Calculated properties

Q: What does PBEsol, for the best-conducting or the mean polarisation give for platinum gallium germanide (PtGaGe) [F4̄3m, no. 216] (wavelength: 300, thickness: 10) (remark: above a zero of ε1 at 4.69 eV that is too damped to count)?
A: The ħω_p of the lowest plasmon (most conductive polarisation or polarisation average) is 14.87 eV.

Task: estimate the r2SCAN, for the best-conducting or the mean polarisation result for radium barium copper arsenide (RaBaCu₄As₄) [P4mm, no. 99] (remark: above a zero of ε1 at 1.97 eV that is too damped to count).
Answer: ħω_p of the lowest plasmon (most conductive polarisation or polarisation average) 12.69 eV